Simulation summary

| Formula | Symmetry | Case | Theory | Result |
|---|---|---|---|---|
| monoclinic BAl₂N₃ | Cc | biaxial ε_∥ = -2%, (100) plane | rev-vdW-DF2 | calculated smallest valence-to-conduction band gap at the same k-point 3.348 eV |
| Ta2Pd | I4/mmm | - | GGA-PBEsol | frequency of the lowest Γ-point optical mode (negative values denote imaginary frequencies) 95.40 cm-1 |